Calculated properties

Within HSE06, CaIrIn (Pnma, orthorhombic) (remark: without LO-TO splitting) is found to have a highest zone-center phonon of 207 cm⁻¹.

Within LDA, TaCoIrNi (Pmmm) (remark: without LO-TO splitting) is found to have a highest zone-center phonon of 263 cm⁻¹.

Fe3CoPdMn (P3m1, trigonal) was studied in PET-OMat-S (machine-learned potential) (remark: without LO-TO splitting), where its highest zone-center phonon equals 259 cm⁻¹.

Y4FeZn3 (P4/mmm) was studied in PBEsol (remark: without LO-TO splitting), where its highest zone-center phonon equals 170 cm⁻¹.

HfTaAl (P63/mmc, hexagonal) was studied in PBEsol (remark: without LO-TO splitting), where its highest zone-center phonon equals 343 cm⁻¹.

SrNi2In2 (C2/m, monoclinic) was studied in r2SCAN (remark: without LO-TO splitting), where its highest zone-center phonon equals 223 cm⁻¹.

Within PBEsol, TaMnNi2 (P4/mmm) (remark: without LO-TO splitting) is found to have a highest zone-center phonon of 270 cm⁻¹.

Cd3Zn2Te5 (I-4m2) was studied in Stillinger-Weber (force field) (remark: without LO-TO splitting), where its highest zone-center phonon equals 259 cm⁻¹.

Within MACE-MPA-0 (machine-learned potential), In4AlP3Bi2 (I-4m2, tetragonal) (remark: without LO-TO splitting) is found to have a highest zone-center phonon of 295 cm⁻¹.

C4H10Cl2N6O4Zn (P21/c, monoclinic) was studied in r2SCAN (remark: without LO-TO splitting), where its highest zone-center phonon equals 3560 cm⁻¹.

Within PBEsol, YPt2NiGa4 (R-3m, rhombohedral) (remark: without LO-TO splitting) is found to have a highest zone-center phonon of 222 cm⁻¹.

Within MACE-MPA-0 (machine-learned potential), BaSrSc4O8 (P1) (remark: without LO-TO splitting) is found to have a highest zone-center phonon of 713 cm⁻¹.

Within PET-OMat-S (machine-learned potential), PdZnIn4 (P4/mmm, tetragonal) (remark: without LO-TO splitting) is found to have a highest zone-center phonon of 153 cm⁻¹.

Zr2CoNiSi2 (R-3m, rhombohedral) was studied in PBEsol (remark: without LO-TO splitting), where its highest zone-center phonon equals 348 cm⁻¹.

AgSnGe2Te4 (P2/m, monoclinic) was studied in PET-OMat-S (machine-learned potential) (remark: without LO-TO splitting), where its highest zone-center phonon equals 144 cm⁻¹.

Within MACE-MPA-0+D3(BJ) (machine-learned potential), Cs3MnO4 (I-42m, tetragonal) (remark: without LO-TO splitting) is found to have a highest zone-center phonon of 777 cm⁻¹.